Computed values

[PBEsol] a single Fe adatom on Rh(110): adatom–Rh bond length (shortest) at the most stable site = 2.40 Å, height h at the preferred adsorption site, above the top atom of the clean surface = 1.12 Å, q_Bader at the most stable adsorption site = 0.46 e, adatom local spin magnetic moment, magnitude, by Hirshfeld analysis at the energetically most favorable site = 3.24 μB